formula, case, functional, remark, core-level O 1s binding-energy shift (relative to its element's mean in the defect-free film) [eV]
low-density non-crystalline InGaZnO4 (mass density 5.53 g/cm³), "O atom (neighbours Ga at 1.86 Å (which has 4 O), Ga at 1.89 Å (3 O), Zn at 2.11 Å (3 O), Zn at 2.11 Å (4 O); 3.13 Å from the defect) at an O vacancy holding one H (charge -1; as H on metal; the missing O was bonded to 3 In and 1 Ga; nearest metals Ga at 1.9 Å, In at 2.6 Å, In at 2.7 Å, In at 3.1 Å and Ga at 3.2 Å)", r2SCAN ΔSCF, "not checked against measurements; a learned potential made the glass; metals trap two of the electrons, and in HSE06 such forms are almost never as stable as charge +1; includes a lasting rearrangement of the glass; without the cell's charged background, about 0.2 eV higher per unit of positive charge", 0.59